DFT results

r2SCAN on r2SCAN+rVV10 geometries predicts that a surface Ti atom (bonded to 5 N, and to As of the adsorbate; 0.1 Å below the adsorbate-free surface's top heavy atom) beside intact adsorbed AsH3 on bare TiN(100) (coverage 0.86 per nm²) has an atoms-in-molecules (AIM) charge on Ti in the ground state of 1.79 e and a Bader charge on core-ionised Ti, counting the hole's positive charge of 1.41 e. r2SCAN predicts that a Ga atom (bonded to 4 O; 3.93 Å from the defect) at an O vacancy (charge +2; the missing O was bonded to 1 In, 1 Ga and 1 Zn; nearest metals In at 2.3 Å, Zn at 2.4 Å, Ga at 2.7 Å, Zn at 2.9 Å and Zn at 3.5 Å) in amorphous InGaZnO4 of low density (4.75 g/cm³) (remark: not checked against measurements; a learned potential made the glass; includes a lasting rearrangement of the glass; without the cell's charged background, about 0.2 eV higher per unit of positive charge; with the core hole its sign may differ) has a Ga 1s binding energy shift in the initial-state approximation, relative to the Ga mean in the pristine film of 0.06 eV and a Ga 1s BE shift (initial state only, same atom, defective minus pristine) of 0.27 eV. a collision-limit estimate on PBE0-D3(BJ) predicts that the gas-phase reaction WCl2(NH2)4 → WCl(NH2)4 + Cl (remark: not checked against measurements) has a log10 of an upper bound on the high-pressure rate constant in s⁻¹ at 200 °C of -8.9, a log10 of an upper bound on the high-pressure rate constant in s⁻¹ at 300 °C of -4.2 and a log10 of an upper bound on the high-pressure rate constant in s⁻¹ at 400 °C of -1.0. optB88-vdW//rev-vdW-DF2 gives scission of surface-bound Ru(PF<sub>2</sub>)<sub>2</sub>(PF<sub>3</sub>) into surface-bound Ru(PF<sub>2</sub>)<sub>2</sub> and PF<sub>3</sub> on Ru(0001) (remark: the same calculation in rev-vdW-DF2 missed its lab check; a ligand is bound by another atom than usual) an E<sub>TS</sub> − E<sub>IS</sub>, with the adsorbed reactant as initial state of 0.44 eV.